DFT results

Calculations on the transition state of the gas-phase ligand exchange Hf(CH3O)4 + SiH3N(CH3)2 → Hf(N(CH3)2)(CH3O)3 + SiH3OCH3 (singlet path) with ωB97X-D3(BJ) yield a Si-O distance (forming bond) of 1.65 Å and a MBO(Si···O) for the bond being formed of 1.09.
With B3LYP-D4/C-PCM, we obtain for the wet-etch intermediate for aqueous H3PO4-aided hydrolytic cleavage of the Si-O bond in Si(OH)3-OSi(OSiH3)3, a cluster model of SiO2 (3 further explicit waters, etchant at 1 mol/L, associative path; at this point: adduct) a length of the Si–O bond to the leaving group of 1.695 Å.
With B3LYP-D4/C-PCM, we obtain for the second transition state in the aqueous cleavage of the Si-O bond of Si(OH)3-OSi(CH3)3 (a cluster model of a silylated oxide or low-k film) by HF2⁻ (3 further explicit waters, etchant at 1 mol/L, associative path; at this point: Si-O breaks) a length of the Si–O bond to the leaving group of 2.228 Å and an imaginary frequency (absolute value) of 116 cm-1.
Calculations on the fourth transition state in the aqueous cleavage of the Si-O bond of SiF3-OSiH3 (a cluster model of SiO2) by acetic acid (3 further explicit waters, etchant at 1 mol/L, associative path; at this point: Si-O breaks) with B3LYP-D4/C-PCM yield a length of the Si–O bond to the leaving group of 2.811 Å and an imaginary frequency (absolute value) of 70 cm-1.
Calculations on the intermediate in the aqueous cleavage of the Si-O bond of Si(OH)3-OC(O)CH3 (a cluster model of deposited SiO2) by HF2⁻ (3 further explicit waters, etchant at 1 mol/L, associative path; at this point: adduct) with B3LYP-D4/C-PCM yield a length of the Si–O bond to the leaving group of 1.898 Å, an interatomic distance between Si and F in the new bond of 1.694 Å and an angle of the new bond relative to the bond to the leaving group of 176 degrees.
Calculations on the third intermediate (INT3) in the aqueous cleavage of the Si-O bond of SiF3-OSi(OH)3, a cluster model of SiO2, by the HF2⁻ anion (2 further explicit waters, etchant at 1 mol/L, associative path; at this point: adduct) with B3LYP-D4/C-PCM yield a length of the Si–O bond to the leaving group of 1.932 Å.
Calculations on the first transition state in the aqueous cleavage of the Si-O bond of Si(OH)3-OSi(CH3)3 (a cluster model of a silylated oxide or low-k film) by OH⁻ (3 further explicit waters, etchant at 1 mol/L, associative path; at this point: Si-O forms) with B3LYP-D4/C-PCM yield a length of the Si–O bond to the leaving group of 1.661 Å, an imaginary frequency (absolute value) of 197 cm-1, a Si-O distance (forming bond) of 2.325 Å and an angle between the incoming and leaving groups at the reaction center of 177 degrees.
With ωB97X-D3(BJ), we obtain for the reaction of SiCl(CH3)2(OCH3) with CH3OH to form SiCl(CH3)(OCH3)2 and CH4 in the gas phase a length of the new silicon–oxygen bond in the first reaction product of 1.62 Å, a Mayer bond order between the newly bonded Si and O atoms in the first product of 1.24, a charge on Si in the first product from Hirshfeld population analysis of 0.47 e, a length of the newly formed H–C bond in the second product of 1.10 Å and a Mayer bond order between the newly bonded H and C atoms in the second product of 1.00.
With B3LYP-D4/C-PCM, we obtain for the second intermediate in the aqueous cleavage of the Si-O bond of SiF3-OSi(OH)3 (a cluster model of SiO2) by water (2 further explicit waters, in pure water, associative path; at this point: adduct) a length of the Si–O bond to the leaving group of 1.660 Å.
With B3LYP-D4/C-PCM, we obtain for the second transition state in the aqueous cleavage of the Si-O bond of SiH2(SiH3)-OH (a cluster model of silicon) by water (3 further explicit waters, in pure water, associative path; at this point: Si-O breaks and 2 H transfers) a length of the Si–O bond to the leaving group of 1.875 Å and an imaginary frequency (absolute value) of 300 cm-1.
With B3LYP-D4/C-PCM, we obtain for the intermediate in the aqueous cleavage of the Si-O bond of Si(CH3)2-O in the ring Si(CH3)2O(SiH2O)3 (a cluster model of a low-k organosilicate) by HF (3 further explicit waters, etchant at 1 mol/L, associative path; at this point: adduct) a length of the Si–O bond to the leaving group of 1.736 Å, an interatomic distance between Si and F in the new bond of 1.866 Å and an angle of the new bond relative to the bond to the leaving group of 85 degrees.
With B3LYP-D4/C-PCM, we obtain for the first transition state in the aqueous cleavage of the Si-O bond of SiF3-OPO(OH)2 (a cluster model of phosphosilicate glass) by H3PO4 (3 further explicit waters, etchant at 1 mol/L, associative path; at this point: Si-O forms) a length of the Si–O bond to the leaving group of 1.611 Å, an imaginary frequency (absolute value) of 139 cm-1, a Si-O distance (forming bond) of 2.323 Å and an angle between the incoming and leaving groups at the reaction center of 85 degrees.
With ωB97X-D3(BJ), we obtain for the gas-phase protolysis SiCl(CH3)(OCH3)2 + CH3OH → SiCl(OCH3)3 + CH4 a length of the new silicon–oxygen bond in the first reaction product of 1.62 Å, a Mayer bond order between the newly bonded Si and O atoms in the first product of 1.25, a charge on Si in the first product from Hirshfeld population analysis of 0.51 e, a length of the newly formed H–C bond in the second product of 1.10 Å and a Mayer bond order between the newly bonded H and C atoms in the second product of 1.00.
With B3LYP-D4/C-PCM, we obtain for the first activated complex formed as HF splits the silicon–oxygen bond of Si(OH)F2-OSiH3 (a cluster mimicking SiO2) in aqueous solution (4 further explicit waters, etchant at 1 mol/L, associative path; at this point: Si-F forms and H transfer) a length of the Si–O bond to the leaving group of 1.613 Å, an imaginary frequency (absolute value) of 205 cm-1, a Si-F distance (forming bond) of 2.321 Å and an angle between the incoming and leaving groups at the reaction center of 80 degrees.
With B3LYP-D4/C-PCM, we obtain for the first intermediate in the aqueous cleavage of the Si-O bond of SiF3-OZr(OH)3 (a cluster model of a silicate of Zr) by water (helped by H3PO4) (3 further explicit waters, etchant at 1 mol/L, associative path; at this point: adduct) a length of the Si–O bond to the leaving group of 1.642 Å.
Calculations on the first transition state in the aqueous cleavage of the Si-O bond of Si(CH3)2-O in the ring Si(CH3)2O(SiH2O) (a cluster model of a low-k organosilicate) by water (helped by H3PO4) (3 further explicit waters, etchant at 1 mol/L, associative path; at this point: Si-O forms) with B3LYP-D4/C-PCM yield a length of the Si–O bond to the leaving group of 1.734 Å, an imaginary frequency (absolute value) of 51 cm-1, a Si-O distance (forming bond) of 3.129 Å and an angle between the incoming and leaving groups at the reaction center of 75 degrees.
With B3LYP-D4/C-PCM, we obtain for the intermediate in the aqueous cleavage of the Si-O bond of Si(CH3)2(OH)-OH (a cluster model of a low-k organosilicate) by acid hydrolysis with H3O⁺ (3 further explicit waters, etchant at 1 mol/L, associative path; at this point: adduct) a length of the Si–O bond to the leaving group of 1.923 Å.
Calculations on the fourth TS on the aqueous pathway for HF-induced Si–O bond cleavage in the Si(OH)3–OSi(OH)3 cluster representing SiO2 (1 further explicit water, etchant at 1 mol/L, associative path; at this point: Si-O breaks) with B3LYP-D4/C-PCM yield a length of the Si–O bond to the leaving group of 2.222 Å and an imaginary frequency (absolute value) of 127 cm-1.
With ωB97X-D3(BJ), we obtain for the product complex of the gas-phase ligand exchange Pt(acac)2 + SiH2Cl2 → PtH(acac) + SiHCl2OC(CH3)(CHC(CH3)(O)) (singlet; acac: acetylacetonate) a separation of the silicon and oxygen atoms between which the reaction forms a bond of 1.73 Å and a Mayer bond order for the silicon–oxygen bond established in the course of the reaction of 1.66.
With B3LYP-D4/C-PCM, we obtain for the first transition state of Si-O bond breaking in the wet etching of SiO2 by aqueous OH⁻ (cluster model Si(OH)F2-OSiH3) (1 further explicit water, etchant at 1 mol/L, associative path; at this point: Si-O forms and 2 H transfers) a length of the Si–O bond to the leaving group of 1.645 Å, an imaginary frequency (absolute value) of 539 cm-1, a Si-O distance (forming bond) of 2.159 Å and an angle between the incoming and leaving groups at the reaction center of 83 degrees.
With B3LYP-D4/C-PCM, we obtain for the second transition state in the aqueous cleavage of the Si-O bond of Si(OH)3-OB(OH)2 (a cluster model of borosilicate glass) by OH⁻ with N(CH3)4⁺ (3 further explicit waters, etchant at 1 mol/L, its parts already together, associative path; at this point: Si-O breaks) a length of the Si–O bond to the leaving group of 2.256 Å and an imaginary frequency (absolute value) of 168 cm-1.
Calculations on the reaction of SiH(CH3)(OH)2 with H2O to form SiH(OH)3 and CH4 in the gas phase with ωB97X-D3(BJ) yield a length of the new silicon–oxygen bond in the first reaction product of 1.64 Å, a Mayer bond order between the newly bonded Si and O atoms in the first product of 1.23, a charge on Si in the first product from Hirshfeld population analysis of 0.51 e, a length of the newly formed H–C bond in the second product of 1.10 Å and a Mayer bond order between the newly bonded H and C atoms in the second product of 1.00.
With B3LYP-D4/C-PCM, we obtain for the fifth transition state in the aqueous cleavage of the Si-O bond of Si(NH2)3-OSiH3 (a cluster model of silicon oxynitride) by HF with HCl (3 further explicit waters, etchant at 1 mol/L, its parts already together, associative path; at this point: Si-O breaks) a length of the Si–O bond to the leaving group of 2.357 Å and an imaginary frequency (absolute value) of 69 cm-1.
With B3LYP-D4/C-PCM, we obtain for the first transition state in the aqueous cleavage of the Si-O bond of Si(OH)F2-OH by HF with HCl (3 further explicit waters, etchant at 1 mol/L, its parts already together, associative path; at this point: Si-F forms and H transfer) a length of the Si–O bond to the leaving group of 1.640 Å, an imaginary frequency (absolute value) of 224 cm-1, a Si-F distance (forming bond) of 2.273 Å and an angle between the incoming and leaving groups at the reaction center of 81 degrees.